{"compound": "Hf2ZrNbS8", "space_group": "P3m1", "system": "-0.8% uniaxial strain along [1-100]", "method": "vdW-DF2", "average DOS within approximately ±0.4 eV of the Fermi level [states/eV per atom]": 0.235}
{"compound": "Mn2RuAuSb2", "space_group": "P-4m2", "system": "+3% uniaxial strain along [110]", "method": "hybrid DFT (HSE06)", "magnetization M [μB per atom]": 1.34}
{"compound": "Co7Ag", "space_group": "Fmm2", "method": "MACE-MPA-0 (machine-learned potential)", "volume [Å3/atom]": 11.8}
{"compound": "La2FeHgO6", "space_group": "R-3", "method": "DFT (r2SCAN)", "magnetization M [μB per atom]": 0.40}